Calculations on Be4CdTe5 (#119) (+1.6% uniaxial strain along [001]) with DFT (PBEsol) yield a lowest zone-centre optic mode frequency (negative when imaginary) of 39.80 cm^-1.